Relaxed structures from a DFT study of the reaction Si-H* + SiMe3(NHSiMe3) → Si-NHSiMe3* + SiHMe3 (ligand's swap with surface hydrogen) on Si(100)-(2×1), with one H on each dimer atom

They can include metastable forms, forms that only their symmetry keeps from distorting, and reference structures, such as a clean host or a free molecule. Many lattices were held, and may come from another functional. Learned potentials proposed many of the starting structures, and made any amorphous part.

A slab (6 C, 43 H, 1 N and 58 Si atoms), relaxed in r2SCAN+rVV10 with the first 32 atoms held:
108
Lattice="10.8715 0 0 0 10.8715 0 0 0 27.5" pbc="T T F"
H 0.806 0.806 6.005
H 6.239 0.804 6
H 1.912 1.912 6.005
H 7.35 1.914 6
H 3.524 3.524 6.005
H 8.957 3.522 6
H 4.63 4.63 6.005
H 10.068 4.632 6
H 0.804 6.239 6
H 6.242 6.242 6.005
H 7.348 7.348 6.005
H 1.914 7.35 6
H 3.522 8.957 6
H 8.959 8.959 6.005
H 4.632 10.068 6
H 10.066 10.066 6.005
Si 0 0 6.928
Si 5.436 0 6.928
Si 2.718 2.718 6.928
Si 8.154 2.718 6.928
Si 0 5.436 6.928
Si 5.436 5.436 6.928
Si 2.718 8.154 6.928
Si 8.154 8.154 6.928
Si 4.077 1.359 8.287
Si 9.513 1.359 8.287
Si 1.359 4.077 8.287
Si 6.795 4.077 8.287
Si 4.077 6.795 8.287
Si 9.513 6.795 8.287
Si 1.359 9.513 8.287
Si 6.795 9.513 8.287
Si 8.13 0.026 9.642
Si 5.46 2.695 9.642
Si 10.847 2.742 9.64
Si 8.177 5.411 9.64
Si 2.696 5.458 9.642
Si 0.024 8.13 9.641
Si 5.414 8.175 9.641
Si 2.741 10.848 9.641
Si 1.358 1.36 10.91
Si 4.079 4.078 10.917
Si 6.795 6.792 10.912
Si 9.513 9.515 10.911
Si 6.797 1.363 11.084
Si 9.51 4.073 11.081
Si 1.36 6.793 11.081
Si 4.08 9.513 11.078
Si 0.002 0.002 12.226
Si 2.715 2.719 12.225
Si 5.441 5.434 12.234
Si 8.152 8.156 12.219
Si 5.437 0.002 12.48
Si 8.154 2.719 12.492
Si 10.87 5.431 12.477
Si 2.723 8.153 12.476
Si 9.593 1.278 13.725
Si 3.998 1.436 13.714
Si 1.433 3.999 13.72
Si 6.72 4.155 13.737
Si 4.156 6.72 13.72
Si 9.434 6.871 13.703
Si 6.874 9.438 13.716
Si 1.288 9.589 13.71
Si 2.215 0.502 14.936
Si 0.514 2.205 14.941
Si 4.917 3.225 14.935
Si 3.222 4.932 14.934
Si 7.65 5.958 14.938
Si 5.944 7.654 14.936
Si 10.375 8.651 14.918
Si 8.672 10.35 14.933
H 2.593 0.124 16.331
H 0.147 2.576 16.34
H 5.26 2.835 16.332
H 2.847 5.304 16.331
H 8.044 5.615 16.333
H 5.569 8.035 16.331
H 10.765 8.257 16.302
H 8.313 10.705 16.336
H 8.123 2.495 16.613
H 6.185 0.226 17.436
C 8.015 2.916 17.62
H 7.194 3.637 17.584
H 8.931 3.469 17.852
H 9.744 0.742 18.228
C 6.12 0.654 18.442
H 5.244 1.311 18.469
H 10.313 8.521 18.552
Si 7.675 1.594 18.897
H 0.754 9.656 18.886
N 9.065 0.562 18.957
H 5.937 10.702 19.139
C 10.789 9.112 19.339
H 7.582 8.799 19.916
H 0.34 8.417 20.07
Si 9.568 10.274 20.142
H 6.522 3.064 20.529
C 7.393 2.403 20.561
C 8.074 9.324 20.741
H 8.259 3.001 20.859
H 7.331 9.976 21.212
H 0.409 0.776 21.305
H 7.212 1.666 21.35
H 8.369 8.579 21.486
C 10.386 0.224 21.61
H 9.71 0.936 22.094
H 10.69 10.36 22.362

A slab (6 C, 43 H, 1 N and 58 Si atoms), relaxed in r2SCAN+rVV10 with the first 32 atoms held:
108
Lattice="10.8715 0 0 0 10.8715 0 0 0 27.5" pbc="T T F"
H 0.806 0.806 6.005
H 6.239 0.804 6
H 1.912 1.912 6.005
H 7.35 1.914 6
H 3.524 3.524 6.005
H 8.957 3.522 6
H 4.63 4.63 6.005
H 10.068 4.632 6
H 0.804 6.239 6
H 6.242 6.242 6.005
H 7.348 7.348 6.005
H 1.914 7.35 6
H 3.522 8.957 6
H 8.959 8.959 6.005
H 4.632 10.068 6
H 10.066 10.066 6.005
Si 0 0 6.928
Si 5.436 0 6.928
Si 2.718 2.718 6.928
Si 8.154 2.718 6.928
Si 0 5.436 6.928
Si 5.436 5.436 6.928
Si 2.718 8.154 6.928
Si 8.154 8.154 6.928
Si 4.077 1.359 8.287
Si 9.513 1.359 8.287
Si 1.359 4.077 8.287
Si 6.795 4.077 8.287
Si 4.077 6.795 8.287
Si 9.513 6.795 8.287
Si 1.359 9.513 8.287
Si 6.795 9.513 8.287
Si 8.131 0.02 9.644
Si 5.462 2.691 9.643
Si 10.847 2.742 9.637
Si 8.176 5.413 9.644
Si 2.693 5.458 9.638
Si 0.021 8.131 9.643
Si 5.419 8.178 9.638
Si 2.74 10.85 9.643
Si 1.35 1.36 10.913
Si 4.074 4.075 10.907
Si 6.802 6.804 10.917
Si 9.51 9.509 10.922
Si 6.798 1.354 11.086
Si 9.507 4.065 11.079
Si 1.358 6.792 11.077
Si 4.092 9.519 11.073
Si 10.858 0.009 12.233
Si 2.715 2.715 12.223
Si 5.432 5.441 12.211
Si 8.158 8.155 12.253
Si 8.158 2.704 12.493
Si 10.868 5.421 12.469
Si 2.733 8.156 12.453
Si 5.45 10.865 12.495
Si 4 1.436 13.716
Si 1.427 3.995 13.711
Si 6.709 4.155 13.697
Si 4.157 6.729 13.702
Si 9.445 6.841 13.726
Si 1.307 9.591 13.678
Si 9.578 1.266 13.766
Si 6.895 9.449 13.763
Si 2.213 0.498 14.928
Si 0.518 2.204 14.941
Si 4.901 3.257 14.909
Si 3.208 4.951 14.908
Si 7.631 5.93 14.928
Si 5.943 7.642 14.936
Si 10.423 8.629 14.884
Si 8.722 10.313 15.025
H 2.582 0.105 16.32
H 5.468 0.382 16.258
H 0.18 2.583 16.345
H 7.891 2.683 16.255
H 5.247 2.933 16.319
H 2.851 5.318 16.311
H 7.954 5.507 16.32
H 5.556 7.977 16.338
H 10.846 8.309 16.28
N 8.514 10.538 16.728
H 0.487 6.141 17.131
H 10.066 4.936 17.184
H 8.894 9.753 17.249
C 5.69 0.302 17.329
C 7.906 2.466 17.33
H 8.704 7.617 17.647
H 5.46 10.146 17.63
Si 7.482 0.685 17.69
H 8.914 2.689 17.694
H 7.206 3.158 17.807
C 10.639 5.645 17.789
H 5.002 0.973 17.853
H 0.338 5.068 18.525
Si 9.526 6.874 18.653
H 0.333 8.689 18.927
H 7.734 5.263 19.246
C 7.844 0.284 19.477
C 10.545 8.128 19.597
H 8.893 0.472 19.725
H 7.625 10.105 19.698
C 8.35 5.978 19.8
H 7.228 0.894 20.145
H 9.91 8.849 20.12
H 7.678 6.673 20.311
H 0.303 7.636 20.344
H 8.899 5.418 20.564

A slab (6 C, 43 H, 1 N and 58 Si atoms), relaxed in r2SCAN+rVV10 with the first 32 atoms held:
108
Lattice="10.8715 0 0 0 10.8715 0 0 0 27.5" pbc="T T F"
H 0.806 0.806 6.005
H 6.239 0.804 6
H 1.912 1.912 6.005
H 7.35 1.914 6
H 3.524 3.524 6.005
H 8.957 3.522 6
H 4.63 4.63 6.005
H 10.068 4.632 6
H 0.804 6.239 6
H 6.242 6.242 6.005
H 7.348 7.348 6.005
H 1.914 7.35 6
H 3.522 8.957 6
H 8.959 8.959 6.005
H 4.632 10.068 6
H 10.066 10.066 6.005
Si 0 0 6.928
Si 5.436 0 6.928
Si 2.718 2.718 6.928
Si 8.154 2.718 6.928
Si 0 5.436 6.928
Si 5.436 5.436 6.928
Si 2.718 8.154 6.928
Si 8.154 8.154 6.928
Si 4.077 1.359 8.287
Si 9.513 1.359 8.287
Si 1.359 4.077 8.287
Si 6.795 4.077 8.287
Si 4.077 6.795 8.287
Si 9.513 6.795 8.287
Si 1.359 9.513 8.287
Si 6.795 9.513 8.287
Si 8.13 0.024 9.642
Si 5.46 2.693 9.64
Si 10.847 2.742 9.642
Si 8.177 5.412 9.641
Si 2.694 5.459 9.642
Si 0.022 8.131 9.641
Si 5.413 8.176 9.642
Si 2.742 10.848 9.64
Si 1.36 1.359 10.911
Si 4.079 4.075 10.911
Si 6.795 6.792 10.913
Si 9.512 9.514 10.914
Si 6.796 1.361 11.082
Si 9.511 4.078 11.083
Si 1.356 6.795 11.08
Si 4.076 9.512 11.08
Si 0.002 0.002 12.227
Si 2.718 2.719 12.223
Si 5.439 5.429 12.227
Si 8.153 8.153 12.225
Si 5.436 0.001 12.478
Si 8.154 2.721 12.487
Si 10.868 5.438 12.484
Si 2.714 8.154 12.478
Si 9.593 1.284 13.719
Si 3.999 1.435 13.715
Si 1.436 4 13.716
Si 6.72 4.155 13.732
Si 4.149 6.713 13.707
Si 9.432 6.876 13.723
Si 6.87 9.437 13.713
Si 1.28 9.588 13.719
Si 2.214 0.503 14.935
Si 0.516 2.209 14.936
Si 4.923 3.224 14.938
Si 3.223 4.93 14.935
Si 7.64 5.956 14.943
Si 5.93 7.648 14.923
Si 10.363 8.665 14.942
Si 8.659 10.368 14.929
H 2.591 0.128 16.331
H 0.162 2.591 16.332
H 5.282 2.84 16.336
H 2.846 5.31 16.329
H 8.014 5.604 16.342
H 5.525 8.018 16.31
H 10.747 8.291 16.334
H 8.263 10.754 16.312
H 8.326 2.488 16.627
H 7.731 8.451 17.337
C 8.317 2.906 17.64
H 9.109 3.659 17.695
H 10.283 0.239 17.776
H 7.363 3.428 17.776
H 6.489 0.783 18.158
H 4.851 9.448 18.191
C 8.034 8.473 18.389
H 9.101 8.715 18.418
N 7.235 0.461 18.763
C 10.182 0.711 18.758
H 7.91 7.461 18.788
H 0.143 1.411 18.88
Si 8.538 1.588 18.947
C 5.21 9.301 19.215
Si 7.025 9.719 19.36
H 5.017 8.257 19.48
H 10.306 10.799 19.514
H 4.605 9.931 19.874
C 8.509 2.405 20.629
H 9.329 3.123 20.738
H 7.57 2.944 20.788
C 7.581 9.641 21.144
H 8.64 9.893 21.251
H 8.606 1.669 21.432
H 7.448 8.633 21.547
H 7.009 10.333 21.769

A slab (6 C, 43 H, 1 N and 58 Si atoms), relaxed in r2SCAN+rVV10 with the first 32 atoms held:
108
Lattice="10.8715 0 0 0 10.8715 0 0 0 27.5" pbc="T T F"
H 0.806 0.806 6.005
H 6.239 0.804 6
H 1.912 1.912 6.005
H 7.35 1.914 6
H 3.524 3.524 6.005
H 8.957 3.522 6
H 4.63 4.63 6.005
H 10.068 4.632 6
H 0.804 6.239 6
H 6.242 6.242 6.005
H 7.348 7.348 6.005
H 1.914 7.35 6
H 3.522 8.957 6
H 8.959 8.959 6.005
H 4.632 10.068 6
H 10.066 10.066 6.005
Si 0 0 6.928
Si 5.436 0 6.928
Si 2.718 2.718 6.928
Si 8.154 2.718 6.928
Si 0 5.436 6.928
Si 5.436 5.436 6.928
Si 2.718 8.154 6.928
Si 8.154 8.154 6.928
Si 4.077 1.359 8.287
Si 9.513 1.359 8.287
Si 1.359 4.077 8.287
Si 6.795 4.077 8.287
Si 4.077 6.795 8.287
Si 9.513 6.795 8.287
Si 1.359 9.513 8.287
Si 6.795 9.513 8.287
Si 8.131 0.023 9.642
Si 5.46 2.693 9.64
Si 10.847 2.742 9.641
Si 8.177 5.412 9.641
Si 2.695 5.46 9.641
Si 0.023 8.131 9.642
Si 5.413 8.176 9.642
Si 2.741 10.847 9.641
Si 1.356 1.357 10.911
Si 4.079 4.077 10.91
Si 6.796 6.794 10.914
Si 9.511 9.512 10.916
Si 6.796 1.358 11.081
Si 9.512 4.076 11.082
Si 1.358 6.796 11.08
Si 4.076 9.511 11.081
Si 10.869 0.001 12.23
Si 2.716 2.719 12.218
Si 5.438 5.434 12.227
Si 8.153 8.152 12.23
Si 8.154 2.716 12.483
Si 10.87 5.439 12.48
Si 2.717 8.154 12.483
Si 5.438 10.867 12.479
Si 9.588 1.284 13.724
Si 3.996 1.431 13.705
Si 1.437 4.002 13.71
Si 6.722 4.153 13.721
Si 4.155 6.716 13.717
Si 9.435 6.871 13.724
Si 6.871 9.433 13.724
Si 1.278 9.588 13.722
Si 2.204 0.514 14.927
Si 0.51 2.218 14.931
Si 4.92 3.223 14.915
Si 3.223 4.929 14.933
Si 7.648 5.94 14.943
Si 5.945 7.637 14.937
Si 10.361 8.662 14.943
Si 8.659 10.366 14.939
H 2.573 0.156 16.326
H 0.159 2.601 16.328
H 5.287 2.836 16.308
H 2.852 5.298 16.331
H 8.017 5.573 16.342
H 5.568 7.993 16.334
H 10.738 8.287 16.338
H 8.27 10.745 16.326
H 7.901 2.732 16.722
H 4.318 9.742 17.38
H 8.993 1.755 17.705
C 8.336 2.629 17.723
H 5.344 1.303 17.872
H 8.957 3.513 17.906
H 7.342 9.148 17.86
H 5.548 4.278 18.194
C 4.235 9.682 18.469
N 5.941 1.129 18.674
H 4.101 8.627 18.727
H 3.327 10.217 18.765
C 7.227 9.308 18.936
Si 7.011 2.442 19.035
C 6.054 4.046 19.137
H 8.159 9.752 19.304
Si 5.747 10.397 19.304
H 6.722 4.885 19.363
H 7.12 8.327 19.411
H 5.291 4.002 19.92
H 8.366 1.147 20.684
C 7.845 2.109 20.672
H 8.591 2.885 20.87
C 5.479 10.41 21.156
H 4.685 0.237 21.437
H 7.132 2.115 21.501
H 5.183 9.413 21.498
H 6.382 10.688 21.706

A slab (6 C, 43 H, 1 N and 58 Si atoms), relaxed in r2SCAN+rVV10 with the first 32 atoms held:
108
Lattice="10.8715 0 0 0 10.8715 0 0 0 27.5" pbc="T T F"
H 0.806 0.806 6.006
H 6.239 0.804 6
H 1.912 1.912 6.006
H 7.35 1.914 6
H 3.524 3.524 6.006
H 8.957 3.522 6
H 4.63 4.63 6.006
H 10.068 4.632 6
H 0.804 6.239 6
H 6.242 6.242 6.006
H 7.348 7.348 6.006
H 1.914 7.35 6
H 3.522 8.957 6
H 8.959 8.959 6.006
H 4.632 10.068 6
H 10.066 10.066 6.006
Si 0 0 6.928
Si 5.436 0 6.928
Si 2.718 2.718 6.928
Si 8.154 2.718 6.928
Si 0 5.436 6.928
Si 5.436 5.436 6.928
Si 2.718 8.154 6.928
Si 8.154 8.154 6.928
Si 4.077 1.359 8.287
Si 9.513 1.359 8.287
Si 1.359 4.077 8.287
Si 6.795 4.077 8.287
Si 4.077 6.795 8.287
Si 9.513 6.795 8.287
Si 1.359 9.513 8.287
Si 6.795 9.513 8.287
Si 8.129 0.024 9.643
Si 5.46 2.694 9.64
Si 10.849 2.741 9.643
Si 8.177 5.413 9.641
Si 2.694 5.46 9.642
Si 0.022 8.132 9.642
Si 5.412 8.179 9.642
Si 2.742 10.849 9.641
Si 1.362 1.359 10.914
Si 4.078 4.076 10.911
Si 6.795 6.795 10.912
Si 9.511 9.513 10.915
Si 6.793 1.359 11.083
Si 9.512 4.078 11.08
Si 1.359 6.799 11.08
Si 4.076 9.515 11.083
Si 0.001 0.001 12.226
Si 2.724 2.716 12.228
Si 5.435 5.437 12.224
Si 8.151 8.153 12.228
Si 5.433 0.001 12.486
Si 8.152 2.72 12.479
Si -0.001 5.441 12.477
Si 2.716 8.158 12.484
Si 9.588 1.285 13.712
Si 3.998 1.435 13.733
Si 1.439 4.007 13.707
Si 6.718 4.157 13.717
Si 4.155 6.719 13.715
Si 9.436 6.875 13.721
Si 6.869 9.434 13.72
Si 1.278 9.594 13.724
Si 2.198 0.515 14.943
Si 0.505 2.225 14.922
Si 4.929 3.234 14.937
Si 3.223 4.933 14.934
Si 7.648 5.942 14.938
Si 5.943 7.64 14.937
Si 10.36 8.665 14.943
Si 8.658 10.369 14.929
H 2.545 0.142 16.343
H 0.136 2.627 16.31
H 5.312 2.876 16.336
H 2.844 5.309 16.329
H 8.022 5.564 16.334
H 5.558 7.997 16.332
H 10.735 8.282 16.336
H 8.272 10.768 16.311
H 5.661 10.719 16.614
H 10.571 0.42 17.339
C 5.245 10.744 17.627
H 4.482 9.962 17.693
H 4.736 0.834 17.754
H 7.899 8.768 17.756
H 7.37 1.698 18.165
H 9.566 3.324 18.174
C 10.562 0.146 18.399
H 10.339 9.947 18.458
C 7.433 8.87 18.742
H 0.704 0.297 18.787
N 7.697 0.942 18.755
H 6.731 8.04 18.869
Si 6.562 10.517 18.934
C 9.714 2.973 19.201
Si 9.308 1.157 19.356
H 10.756 3.177 19.466
H 8.221 8.744 19.492
H 9.076 3.577 19.854
C 5.741 10.543 20.615
H 5.019 9.726 20.718
H 5.205 0.612 20.776
C 9.39 0.607 21.141
H 9.125 10.422 21.251
H 6.474 10.44 21.42
H 10.402 0.728 21.539
H 8.708 1.187 21.77

A slab (3 C, 33 H, 1 N and 57 Si atoms), relaxed in r2SCAN+rVV10 with the first 32 atoms held:
94
Lattice="10.8715 0 0 0 10.8715 0 0 0 27.5" pbc="T T F"
H 0.806 0.806 6.005
H 6.239 0.804 6
H 1.912 1.912 6.005
H 7.35 1.914 6
H 3.524 3.524 6.005
H 8.957 3.522 6
H 4.63 4.63 6.005
H 10.068 4.632 6
H 0.804 6.239 6
H 6.242 6.242 6.005
H 7.348 7.348 6.005
H 1.914 7.35 6
H 3.522 8.957 6
H 8.959 8.959 6.005
H 4.632 10.068 6
H 10.066 10.066 6.005
Si 0 0 6.928
Si 5.436 0 6.928
Si 2.718 2.718 6.928
Si 8.154 2.718 6.928
Si 0 5.436 6.928
Si 5.436 5.436 6.928
Si 2.718 8.154 6.928
Si 8.154 8.154 6.928
Si 4.077 1.359 8.287
Si 9.513 1.359 8.287
Si 1.359 4.077 8.287
Si 6.795 4.077 8.287
Si 4.077 6.795 8.287
Si 9.513 6.795 8.287
Si 1.359 9.513 8.287
Si 6.795 9.513 8.287
Si 8.13 0.024 9.641
Si 5.459 2.694 9.641
Si 10.848 2.742 9.642
Si 8.177 5.413 9.641
Si 2.694 5.46 9.642
Si 0.024 8.129 9.64
Si 5.412 8.177 9.642
Si 2.741 10.848 9.641
Si 1.359 1.358 10.913
Si 4.077 4.077 10.913
Si 6.796 6.796 10.913
Si 9.514 9.511 10.909
Si 6.794 1.36 11.081
Si 9.513 4.079 11.081
Si 1.359 6.796 11.082
Si 4.075 9.512 11.082
Si 2.717 2.719 12.226
Si 5.437 5.437 12.227
Si 8.155 8.157 12.225
Si -0.001 10.869 12.224
Si 8.158 2.717 12.479
Si 0 5.438 12.484
Si 2.716 8.154 12.485
Si 5.438 10.867 12.48
Si 9.585 1.27 13.714
Si 3.998 1.432 13.716
Si 1.436 3.999 13.72
Si 6.722 4.156 13.717
Si 4.157 6.718 13.721
Si 9.433 6.877 13.721
Si 6.883 9.443 13.719
Si 1.276 9.591 13.721
Si 2.206 0.511 14.938
Si 0.499 2.21 14.93
Si 4.931 3.224 14.93
Si 3.227 4.927 14.937
Si 7.643 5.948 14.939
Si 5.945 7.655 14.934
Si 10.358 8.666 14.942
Si 8.644 10.386 14.991
H 2.587 0.135 16.332
H 0.119 2.597 16.322
H 5.314 2.84 16.325
H 2.855 5.299 16.335
H 8.02 5.566 16.333
H 5.559 8.031 16.326
H 10.777 8.241 16.31
N 8.167 0.003 16.576
H 7.442 0.714 16.571
H 8.803 7.97 17.749
H 0.231 10.213 17.66
Si 8.674 10.417 18.181
H 10.722 0.937 18.315
H 7.232 8.419 18.418
C 10.499 10.741 18.404
C 8.307 8.613 18.483
H 6.61 0.454 19.22
H 7.888 1.678 19.173
C 7.685 0.617 19.345
H 10.838 10.407 19.391
H 8.649 8.298 19.474
H 7.93 0.401 20.389

A slab (3 C, 33 H, 1 N and 57 Si atoms), relaxed in r2SCAN+rVV10 with the first 32 atoms held:
94
Lattice="10.8715 0 0 0 10.8715 0 0 0 27.5" pbc="T T F"
H 0.806 0.806 6.005
H 6.239 0.804 6
H 1.912 1.912 6.005
H 7.35 1.914 6
H 3.524 3.524 6.005
H 8.957 3.522 6
H 4.63 4.63 6.005
H 10.068 4.632 6
H 0.804 6.239 6
H 6.242 6.242 6.005
H 7.348 7.348 6.005
H 1.914 7.35 6
H 3.522 8.957 6
H 8.959 8.959 6.005
H 4.632 10.068 6
H 10.066 10.066 6.005
Si 0 0 6.928
Si 5.436 0 6.928
Si 2.718 2.718 6.928
Si 8.154 2.718 6.928
Si 0 5.436 6.928
Si 5.436 5.436 6.928
Si 2.718 8.154 6.928
Si 8.154 8.154 6.928
Si 4.077 1.359 8.287
Si 9.513 1.359 8.287
Si 1.359 4.077 8.287
Si 6.795 4.077 8.287
Si 4.077 6.795 8.287
Si 9.513 6.795 8.287
Si 1.359 9.513 8.287
Si 6.795 9.513 8.287
Si 8.13 0.021 9.642
Si 5.459 2.69 9.639
Si 10.849 2.742 9.641
Si 8.174 5.421 9.643
Si 2.694 5.458 9.641
Si 0.021 8.128 9.641
Si 5.413 8.179 9.644
Si 2.745 10.847 9.64
Si 1.365 1.359 10.909
Si 4.076 4.071 10.908
Si 6.8 6.808 10.924
Si 9.508 9.507 10.914
Si 6.79 1.352 11.081
Si 9.512 4.083 11.076
Si 1.357 6.795 11.08
Si 4.077 9.513 11.083
Si 2.721 2.715 12.231
Si 5.438 5.43 12.213
Si 0.014 10.858 12.21
Si 8.153 8.169 12.257
Si 8.154 2.718 12.463
Si 10.869 5.44 12.483
Si 2.715 8.154 12.478
Si 5.436 10.865 12.494
Si 9.595 1.273 13.672
Si 3.999 1.431 13.729
Si 1.434 4.001 13.717
Si 6.719 4.147 13.704
Si 4.149 6.706 13.696
Si 9.443 6.878 13.736
Si 1.275 9.58 13.722
Si 6.873 9.452 13.767
Si 2.201 0.502 14.936
Si 0.498 2.203 14.914
Si 4.933 3.228 14.932
Si 3.228 4.927 14.93
Si 7.645 5.93 14.928
Si 5.93 7.62 14.922
Si 10.349 8.682 14.95
Si 8.658 10.431 14.984
H 2.561 0.132 16.337
H 0.096 2.574 16.307
H 5.321 2.877 16.33
H 2.86 5.314 16.324
H 8.003 5.545 16.326
H 5.514 7.93 16.32
H 10.753 8.306 16.339
N 8.303 0.227 16.539
H 8.715 1.143 16.675
H 5.276 10.28 16.662
H 7.801 8.12 17.279
C 5.575 10.671 17.639
H 5.273 0.851 17.674
Si 7.415 10.501 17.916
C 7.882 8.716 18.194
H 4.999 10.131 18.397
H 8.917 8.638 18.541
H 7.234 8.245 18.94
H 7.697 1.735 19.198
C 7.926 0.678 19.372
H 8.998 0.593 19.571
H 7.393 0.376 20.279

A slab (3 C, 33 H, 1 N and 57 Si atoms), relaxed in r2SCAN+rVV10 with the first 32 atoms held:
94
Lattice="10.8715 0 0 0 10.8715 0 0 0 27.5" pbc="T T F"
H 0.806 0.806 6.006
H 6.239 0.804 6
H 1.912 1.912 6.006
H 7.35 1.914 6
H 3.524 3.524 6.006
H 8.957 3.522 6
H 4.63 4.63 6.006
H 10.068 4.632 6
H 0.804 6.239 6
H 6.242 6.242 6.006
H 7.348 7.348 6.006
H 1.914 7.35 6
H 3.522 8.957 6
H 8.959 8.959 6.006
H 4.632 10.068 6
H 10.066 10.066 6.006
Si 0 0 6.928
Si 5.436 0 6.928
Si 2.718 2.718 6.928
Si 8.154 2.718 6.928
Si 0 5.436 6.928
Si 5.436 5.436 6.928
Si 2.718 8.154 6.928
Si 8.154 8.154 6.928
Si 4.077 1.359 8.287
Si 9.513 1.359 8.287
Si 1.359 4.077 8.287
Si 6.795 4.077 8.287
Si 4.077 6.795 8.287
Si 9.513 6.795 8.287
Si 1.359 9.513 8.287
Si 6.795 9.513 8.287
Si 8.13 0.024 9.644
Si 5.462 2.692 9.644
Si 10.847 2.739 9.639
Si 8.176 5.413 9.643
Si 2.696 5.458 9.64
Si 0.022 8.132 9.643
Si 5.415 8.179 9.639
Si 2.741 10.85 9.644
Si 1.351 1.356 10.915
Si 4.078 4.075 10.912
Si 6.798 6.803 10.915
Si 9.51 9.514 10.919
Si 6.797 1.358 11.089
Si 9.504 4.064 11.078
Si 1.36 6.793 11.076
Si 4.089 9.52 11.077
Si 10.86 0.003 12.239
Si 2.715 2.715 12.221
Si 5.438 5.438 12.221
Si 8.149 8.164 12.24
Si 8.155 2.707 12.498
Si 10.867 5.422 12.46
Si 2.731 8.158 12.461
Si 5.447 10.87 12.496
Si 3.996 1.44 13.72
Si 1.424 3.995 13.705
Si 6.712 4.157 13.719
Si 4.157 6.728 13.704
Si 9.437 6.848 13.698
Si 1.303 9.587 13.698
Si 9.575 1.263 13.762
Si 6.888 9.449 13.762
Si 2.21 0.504 14.934
Si 0.511 2.207 14.937
Si 4.894 3.259 14.919
Si 3.199 4.953 14.908
Si 7.648 5.942 14.935
Si 5.944 7.641 14.938
Si 10.407 8.616 14.888
Si 8.713 10.31 15.021
H 5.475 0.337 16.239
H 2.579 0.119 16.329
H 0.17 2.594 16.338
H 7.808 2.697 16.262
H 5.226 2.928 16.33
H 2.828 5.326 16.307
H 8.032 5.571 16.329
H 5.557 7.982 16.339
H 10.775 8.25 16.294
N 8.492 10.535 16.723
C 5.682 0.284 17.314
C 7.868 2.474 17.334
H 9.102 9.937 17.268
H 5.453 10.135 17.637
Si 7.465 0.687 17.689
H 8.89 2.698 17.654
H 4.984 0.965 17.811
H 7.191 3.164 17.845
C 7.851 0.293 19.472
H 8.902 0.49 19.705
H 7.64 10.116 19.705
H 7.245 0.907 20.145

A slab (3 C, 33 H, 1 N and 57 Si atoms), relaxed in r2SCAN+rVV10 with the first 32 atoms held:
94
Lattice="10.8715 0 0 0 10.8715 0 0 0 27.5" pbc="T T F"
H 0.806 0.806 6.005
H 6.239 0.804 6
H 1.912 1.912 6.005
H 7.35 1.914 6
H 3.524 3.524 6.005
H 8.957 3.522 6
H 4.63 4.63 6.005
H 10.068 4.632 6
H 0.804 6.239 6
H 6.242 6.242 6.005
H 7.348 7.348 6.005
H 1.914 7.35 6
H 3.522 8.957 6
H 8.959 8.959 6.005
H 4.632 10.068 6
H 10.066 10.066 6.005
Si 0 0 6.928
Si 5.436 0 6.928
Si 2.718 2.718 6.928
Si 8.154 2.718 6.928
Si 0 5.436 6.928
Si 5.436 5.436 6.928
Si 2.718 8.154 6.928
Si 8.154 8.154 6.928
Si 4.077 1.359 8.287
Si 9.513 1.359 8.287
Si 1.359 4.077 8.287
Si 6.795 4.077 8.287
Si 4.077 6.795 8.287
Si 9.513 6.795 8.287
Si 1.359 9.513 8.287
Si 6.795 9.513 8.287
Si 8.13 0.024 9.643
Si 5.462 2.692 9.643
Si 10.847 2.739 9.639
Si 8.176 5.413 9.643
Si 2.696 5.458 9.639
Si 0.021 8.132 9.642
Si 5.415 8.179 9.638
Si 2.74 10.85 9.643
Si 1.35 1.356 10.915
Si 4.078 4.075 10.911
Si 6.798 6.803 10.915
Si 9.51 9.513 10.918
Si 6.797 1.357 11.088
Si 9.504 4.064 11.077
Si 1.36 6.793 11.075
Si 4.088 9.52 11.076
Si 10.86 0.003 12.239
Si 2.714 2.715 12.22
Si 5.438 5.438 12.22
Si 8.15 8.164 12.24
Si 8.156 2.706 12.497
Si 10.867 5.422 12.46
Si 2.731 8.157 12.46
Si 5.446 10.869 12.495
Si 3.996 1.438 13.718
Si 1.424 3.995 13.704
Si 6.713 4.156 13.717
Si 4.157 6.727 13.704
Si 9.437 6.848 13.698
Si 1.302 9.586 13.697
Si 9.574 1.263 13.762
Si 6.887 9.449 13.761
Si 2.209 0.503 14.933
Si 0.511 2.208 14.936
Si 4.895 3.257 14.916
Si 3.2 4.952 14.908
Si 7.648 5.941 14.934
Si 5.944 7.64 14.937
Si 10.406 8.617 14.889
Si 8.711 10.31 15.022
H 2.58 0.119 16.328
H 5.465 0.331 16.267
H 0.17 2.595 16.337
H 7.814 2.693 16.282
H 5.23 2.925 16.326
H 2.83 5.323 16.306
H 8.031 5.569 16.328
H 5.557 7.981 16.337
H 10.775 8.252 16.294
N 8.489 10.53 16.724
C 5.681 0.28 17.341
H 9.108 9.938 17.265
C 7.868 2.467 17.353
Si 7.468 0.678 17.703
H 8.888 2.693 17.68
H 5.45 10.134 17.669
H 4.992 0.966 17.842
H 7.186 3.153 17.864
C 7.863 0.277 19.481
H 8.913 0.48 19.714
H 7.663 10.097 19.708
H 7.255 0.882 20.16
